DFT results

PBEsol run on ZnSnSb2 (I-42d), (110) surface, 4.4 Å film finished: ionization energy = 4.81 eV
MACE-MPA-0 (machine-learned potential) run on Ga4AlAs4Sb (Cm), (010) surface, 8.2 Å film finished: surface energy = 0.53 J/m2